Computed values

Task: estimate the RPBE+D3 result for a (0001) slab of akimotoite (magnesium metasilicate) (9.1 Å thin film) (remark: doubtful: it includes the strain energy of another functional's geometry).
Answer: surface energy 1.49 J/m2

Task: estimate the HSE06@PBE result for RuSbAs (Pmn2₁) (-1% biaxial strain in the (010) plane, indexed on the ordered cell).
Answer: calculated largest Eg near the Fermi energy 0.631 eV and calculated electronic gap between occupied and empty levels 0.631 eV

Q: What does PBE give for Sn substituting for Bi in a sheet of BiSbSTe2 (1 in 4) (remark: doubtful: the moment doesn't fit the electron count, so bands are partly filled on this k-mesh)?
A: The calculated largest Eg near the Fermi energy is 0.325 eV and the calculated electronic gap between occupied and empty levels is 0.000 eV.

Q: What does r2SCAN+rVV10 give for Ag-site Pb in silver chromium diselenide (AgCrSe₂) (R3m) (doped at 1 in 7, biaxially strained by +1% in the (0001) plane)?
A: The net spin magnetization integrated over the cell is 22 μ_B and the maximum local spin moment is 3.144 μ_B.

Q: What does r2SCAN+D3(BJ)+SOC give for a B2 ruthenium monoaluminide(110) slab (4.2 Å thin film) (remark: doubtful: it includes the strain energy of another functional's geometry)?
A: The surface energy is 2.94 J/m2.

Q: What does r2SCAN give for Si substituting for Al (next to 3 As and 1 Sb) in Al3PAsSb (P3m1) (16.7% Si)?
A: The lattice parameter a is 4.121 Å, the unit-cell parameter c is 9.814 Å, the avg. dopant–NN distance (4 neighbors) is 2.476 Å and the change in average atomic volume is -0.224 %.

Task: estimate the HSE06 result for Fe₂Ni (I4/mmm).
Answer: maximum local spin moment 3.151 μ_B

Q: What does PBE0@PBE give for Bi5SbTe9 (Cm)?
A: The calculated smallest direct gap is 0.980 eV.

Task: estimate the PBE result for a LaFe₂Si₂(100) slab (I4/mmm) (8.1 Å thin film) (remark: doubtful).
Answer: surface energy 1.99 J/m2

Task: estimate the PBEsol result for a SrPd₂Ge₂(100) slab (I4/mmm) (6.5 Å thin film).
Answer: electronic density of states near the Fermi level (within about 0.2 eV) 0.538 states/eV per atom

Task: estimate the HSE06@PBE result for an atomically thin sheet of Ga₂Te₂ClI (P2/m) (3-layer-thick film).
Answer: calculated smallest direct gap 2.461 eV

Q: What does PBE give for a Li₂NbBiO₆(11-20) slab (R-3) (10.5 Å thin film)?
A: The average distance from each atom to its closest neighbor is 1.957 Å, the slab thickness between the outermost nuclei is 9.791 Å and the shortest interatomic distance is 1.775 Å.

Task: estimate the PBE result for Se-site Bi in ordered ZnSe₀.₅Te₀.₅ (R3m) (dopant: Bi, 14.3%) (remark: doubtful: the moment doesn't fit the electron count, so bands are partly filled on this k-mesh).
Answer: net spin magnetization integrated over the cell 0.777 μ_B and maximum local spin moment 0.170 μ_B

Q: What does r2SCAN+rVV10 give for an atomically thin sheet of gallium monotelluride (GaTe)?
A: The ionization potential (IP) is 5.55 eV.

Task: estimate the PBE result for the (100) surface of Mg4ZnS5 (C2/m) (10.6 Å film).
Answer: average distance from each atom to its closest neighbor 2.406 Å, slab thickness between the outermost nuclei 10.06 Å and shortest interatomic distance 2.260 Å

Task: estimate the r2SCAN+D3(BJ)-ATM result for an atomically thin sheet of CaCdBr₄ (P2/m) (2-layer-thick film).
Answer: calculated smallest direct gap 3.960 eV